Simulation summary

crystal; space group; experimental value; method; remark; calculated band gap [eV]
Ca4MgSn3; I4/mcm; -; r²SCAN+rVV10; -; 0.00
trigonal Nb2Ba4O9; P321, #150; -; HSE06 hybrid DFT; -; 5.21
monoclinic K2DyCO7P; P2_1/m, #11; -; HSE06 hybrid DFT; 4f levels left out; 6.23
rhombohedral InZnSbTe; R3m, #160; -; HSE06+D3; -; 1.16
Li2Ti4O9; P-3c1; -; HSE06 hybrid DFT; -; 4.63
pyrochlore lutetium titanate; -; -; r²SCANh; -; 4.05
tetragonal InAg2BSe4; I-4, #82; -; HSE06 hybrid DFT; -; 1.56
thiospinel zinc thiochromite; -; -; HSE06 hybrid DFT; -; 1.68
triclinic Nb2LiO5; P1, #1; -; HSE06 hybrid DFT; -; 1.78
tetragonal ULi3O4; I4/mmm, #139; -; r²SCAN+U; -; 2.32
rhombohedral YLiSe2; R-3m, #166; -; HSE06 hybrid DFT; -; 2.39
CrB-type vanadium monoboride; Cmcm, #63; band gap = 0 eV (metallic, no gap); r2SCAN meta-GGA; -; 0.00